Simulation summary

1. PbSnTe2 in P4/mmm: r2SCAN lattice parameter a 4.567 Å, c-axis lattice parameter 6.459 Å, volumetric mass density 7.163 g/cc, mean nearest-neighbour (NN) spacing 3.229 Å, shortest interatomic distance 3.229 Å
2. Zn2SeTe(100) slab in Pmn2_1, 6.2 Å thick film: HSE06@PBE EA 3.17 eV
3. InAlO3 in C2/m: PBEsol volumetric mass density 5.324 g/cc, mean nearest-neighbour (NN) spacing 1.843 Å, lattice parameter a 12.84 Å, unit-cell edge length b 3.172 Å, c-axis lattice parameter 5.926 Å, β (conventional cell) 101.2 °
4. Mg6SiGe2(001) slab in Immm, 20.2 Å thick film: HSE06@PBE (remark: doubtful: the step to a band edge, which was taken from another method's bands, may not hold here) EA 3.50 eV
5. TaWS4 in Pmma, free-standing 2D crystal, thickness of 2 layers: optB88-vdW computed band gap 0.00 eV
6. Al2AsP in P-4m2, neutral As vacancy, 32-atom cell, μi = μi(pure element): PBE energy of formation 3.77 eV
7. GeSiO4 in I4_1md, substitutional Sn impurity at the Ge site, site fraction 1/6: LDA lattice parameter a 6.094 Å, c-axis lattice parameter 5.608 Å, average distance from the dopant site to its 6 nearest neighbors 1.983 Å, ΔV_atom/V_atom 2.706 %
8. Ge2SbBiS5 in P3m1, free-standing 2D crystal, layer count 1: PW91 computed lowest direct bandgap 0.820 eV